Au2BiSbS4 [Cc] was studied in PBE, where its shortest distance from Bi to its first shell of neighbours equals 2.541 Å and its longest distance from Bi to its first shell of neighbours equals 2.909 Å.
BiAlO3 [R3m] (+1.2% biaxial strain in the (0001) plane) was studied in r2SCAN (remark: doubtful), where its shortest distance from Bi to its first shell of neighbours equals 2.249 Å and its longest distance from Bi to its first shell of neighbours equals 2.249 Å.
Within rev-vdW-DF2, monoclinic Bi2SbGaTe6 [Cm] is found to have a shortest distance from Bi to its first shell of neighbours of 3.082 Å and a longest distance from Bi to its first shell of neighbours of 3.295 Å.
BiSb3S2Te4 [Cm] was studied in PBE+D3(BJ), where its shortest distance from Bi to its first shell of neighbours equals 3.022 Å and its longest distance from Bi to its first shell of neighbours equals 3.213 Å.
Bi4AsO4I [C2/m] was studied in r2SCAN, where its shortest distance from Bi to its first shell of neighbours equals 2.195 Å and its longest distance from Bi to its first shell of neighbours equals 2.453 Å.
Within PBEsol, monoclinic Ba2BiTaO6 is found to have a shortest distance from Bi to its first shell of neighbours of 2.337 Å and a longest distance from Bi to its first shell of neighbours of 2.341 Å.
Within PBE, monoclinic BiSbS3 [C2] is found to have a shortest distance from Bi to its first shell of neighbours of 2.616 Å and a longest distance from Bi to its first shell of neighbours of 2.643 Å.
AuBiH4 [Cmmm] (at 1.5 GPa) was studied in PBE+D3(BJ), where its shortest distance from Bi to its first shell of neighbours equals 2.153 Å and its longest distance from Bi to its first shell of neighbours equals 2.153 Å.
Within PBEsol, monoclinic calcium bismuth tantalum oxide (Ca2BiTaO6) [P21/c] is found to have a shortest distance from Bi to its first shell of neighbours of 2.237 Å and a longest distance from Bi to its first shell of neighbours of 2.250 Å.
monoclinic bismuth arsenide (Bi7As3) [Cm] was studied in PBE, where its shortest distance from Bi to its first shell of neighbours equals 2.818 Å and its longest distance from Bi to its first shell of neighbours equals 3.593 Å.
Within PBEsol, monoclinic Ni3Sn2Bi2 intermetallic [Cm] is found to have a shortest distance from Bi to its first shell of neighbours of 2.644 Å and a longest distance from Bi to its first shell of neighbours of 2.807 Å.
monoclinic bismuth niobium bromide (BiNbBr8) [C2/m] was studied in PBE+D3(BJ), where its shortest distance from Bi to its first shell of neighbours equals 2.760 Å and its longest distance from Bi to its first shell of neighbours equals 2.910 Å.
Within PBE+D3(BJ), monoclinic bismuth indium tantalum selenide (BiInTa2Se8) [P2] is found to have a shortest distance from Bi to its first shell of neighbours of 2.837 Å and a longest distance from Bi to its first shell of neighbours of 2.934 Å.
Within PBEsol, monoclinic magnesium zinc bismuth oxide (MgZnBi4O12) [Pm] is found to have a shortest distance from Bi to its first shell of neighbours of 2.076 Å and a longest distance from Bi to its first shell of neighbours of 2.175 Å.
monoclinic lithium bismuth indium telluride (LiBi8InTe14) [P2/m] was studied in PBE+D3(BJ), where its shortest distance from Bi to its first shell of neighbours equals 3.010 Å and its longest distance from Bi to its first shell of neighbours equals 3.295 Å.
Within PBE, monoclinic Bi2Se3O10 [C2/c] is found to have a shortest distance from Bi to its first shell of neighbours of 2.238 Å and a longest distance from Bi to its first shell of neighbours of 2.301 Å.
Within PBE, monoclinic Cu2BiSbS4 [P21/m] is found to have a shortest distance from Bi to its first shell of neighbours of 2.592 Å and a longest distance from Bi to its first shell of neighbours of 2.687 Å.